DFT results

Calculations on orthorhombic V4C2As in Pnma with r²SCAN yield an electrons per atom (filled shells, V 3d) of 3.9, a band centre from the Fermi level (filled shells, V 3d) of -2.66 eV, an electrons per atom (filled shells, C 2p) of 3.3, a band centre from the Fermi level (filled shells, C 2p) of -4.51 eV, an electrons per atom (filled shells, As 4s) of 1.5 and a band centre from the Fermi level (filled shells, As 4s) of -12.49 eV.